Simulation summary

| formula | space group | method | remark | κ_L along a at 300 K (BTE, r2SCAN+U) [W m⁻¹ K⁻¹] | b-axis κ_L at 300 K from the phonon BTE with r2SCAN+U [W m⁻¹ K⁻¹] | c-axis lattice thermal conductivity at 300 K from the Boltzmann transport equation with r2SCAN+U [W m⁻¹ K⁻¹] | largest principal value of the r2SCAN+U BTE lattice thermal conductivity tensor at 300 K [W m⁻¹ K⁻¹] | κ_l,avg (300 K, isotopically pure, BTE, r²SCAN+U) [W m⁻¹ K⁻¹] |
|---|---|---|---|---|---|---|---|---|
| ilmenite TiNiO3 | - | r2SCAN+U | without scattering by spins | 12.01 | 12.01 | 12.59 | 12.59 | 12.32 |
| magnesium vanadium oxide Mg3VO4 | P2/c, monoclinic | r2SCAN+U | without scattering by spins | 25.06 | 19.62 | 25.80 | 26.32 | 24.25 |
| titanium vanadium oxide Ti3V2O9 | C2/c, monoclinic | r2SCAN+U | without scattering by spins | 6.60 | 6.36 | 6.62 | 6.91 | 6.58 |
| Cu11V6O26 | P-1 | r2SCAN+U | without scattering by spins | 1.94 | 1.58 | 2.39 | 2.44 | 1.94 |